Calculated properties

adsorbate-free Si(100) reconstructed p(2×2) with buckled dimers, reaction SiMe3Cl → SiMe3* + Cl* (dissociative adsorption), A = 1.18 nm² per surface cell; transition-state theory on rev-vdW-DF2//r²SCAN+rVV10 (remark: r2SCAN+rVV10 missed its lab check on barriers); log10 of the rate coefficient in s⁻¹ for crossing the barrier out of the adsorbed state at 300 °C 8.5; log10 of the rate coefficient in s⁻¹ for crossing the barrier out of the adsorbed state at 400 °C 9.0
rutile cell of 8 TiO2 formula units with 2 Ti replaced with Sc and 1 O atom removed, energetically most favorable arrangement found, (110) epilayer strained to match SnO2, Cm space group, axes of the rutile parent cell with a ≤ b, single-domain fixed-cell response at 0 K; r²SCAN+rVV10 with its own Born charges and ε∞ (remark: this method missed its lab check; for one orientation of the dopants; the cell is polar, so this may be a frozen ferroelectric's response; undoped rutile TiO2 comes out much too soft); static dielectric constant along a 50.6; static relative permittivity along the b axis 53.4; static permittivity parallel to the c axis 67.9
Mo2BC [Cmcm], r2SCAN structure, axes c < a < b; LAK (remark: the lattice has imaginary phonons at 295 K in one or more functionals); a-axis ρ₀λ figure of merit in the constant-mean-free-path approximation 8.68 ×10⁻¹⁶ Ω m²; ρλ along the b axis at constant λ 23.1 ×10⁻¹⁶ Ω m²; resistivity–mean free path product for transport along c, constant-λ approximation 9.07 ×10⁻¹⁶ Ω m²; resistivity × mean free path (constant MFP, based on direction-averaged conductivity) 11.2 ×10⁻¹⁶ Ω m²
the gas-phase dissociative electron attachment e⁻ + BiBr2 → BiBr + Br⁻; ωB97M-V//ωB97X-D3(BJ) (remark: not checked against measurements); thermochemical reaction threshold ΔE(0 K) -1.04 eV
amorphous Ta2O5 surface bearing 4.7 OH groups per nm², reaction O-H* + MoO2Cl2 → O-MoO2Cl* + HCl at a full inhibitor layer of ethanol (bound by EtOH + OH* → C2H5O* + H2O; 4.7 per nm²), less one molecule per cell,, A = 1.27 nm² per cell; rev-vdW-DF2//r²SCAN+rVV10 (remark: not checked against measurements; one patch of a glass that a learned potential made; the slab has a lower form); reaction energy from the separated reactants to the separated products 0.08 eV
Si(OSiH3)3–CH3 + F⁻(aq) (Si–C cleavage, low-k OSG cluster model), 3 additional explicit water molecules, 1 M etchant, associative mechanism; PBE0-D3(BJ)/SMD//B3LYP-D4 (remark: this method missed its lab check; B3LYP-D4 and ωB97M-V disagree, so the saddle may be misplaced); Δ‡G at 25 °C (greatest increase from the reactants or any preceding local minimum) 195.0 kJ/mol; log10(k_Eyring/s⁻¹) per bond at 25 °C with 1 mol/L etchant -21.4
the gas-phase dissociative ionization e⁻ + AsHEt → AsH + C2H5⁺ + 2 e⁻; r²SCAN-D4//ωB97X-D3(BJ) (remark: not checked against measurements); thermochemical reaction threshold ΔE(0 K) 10.52 eV
amorphous In-Zn oxide (In:Zn = 1:2), In atom (neighbours O at 2.06, 2.23, 2.23, 2.25, 2.26 and 2.38 Å; nearest metal Zn at 3.00 Å; 2.68 Å from the defect) at interstitial H (charge 0; as H on metal; nearest metals Zn at 1.7 Å, Zn at 1.8 Å, In at 2.3 Å, In at 2.7 Å and Zn at 3.5 Å); r²SCAN (remark: a learned potential made the glass; this form is never the stable one in HSE06); integrated s spin density within the atom's PAW sphere -0.001 electrons; atomic p spin population (PAW sphere) -0.002 electrons; d-orbital spin population in the atom's PAW sphere -0.001 electrons
gas-phase dissociative ionization e⁻ + AlMe(OiPr) → Al(OiPr)⁺ + CH3 + 2 e⁻; PBE0-D3(BJ)//ωB97X-D3(BJ) (remark: not checked against measurements); thermochemical reaction threshold ΔE(0 K) 9.94 eV
gaseous TaH2Cl, name: chlorodihydridotantalum; PBE0-D3(BJ)//ωB97X-D3(BJ) (remark: the singlet is spin-contaminated, so the true gap is probably about twice this); E(singlet) − E(triplet) 0.26 eV
the reaction AlCl2I* → AlClI* + Cl* on Al-terminated θ-CuAl2(001); r²SCAN+rVV10//rev-vdW-DF2 (remark: this method puts whole depositions too far uphill); ΔE_r (each adsorbed species calculated separately) 0.09 eV
gas-phase reaction SiF3CH3 → CH3F + SiF2; r²SCAN+rVV10//PBE0-D3(BJ) (remark: not checked against measurements); molar enthalpy of reaction at 298 K 427.6 kJ/mol